{"formula": "P on the Ti site at the (113) twin boundary in C54 TiSi2", "case": "Ti site, 0.2 Å from GB plane, Γ = 1/(0.72 nm²), axes a < b < c", "xc": "r2SCAN meta-GGA", "remark": "not checked against measurements; the solute relaxes over 1 Å off that site", "solute segregation energy, referenced to a substitutional site in bulk TiSi2 (negative values favour segregation) [eV]": -2.46}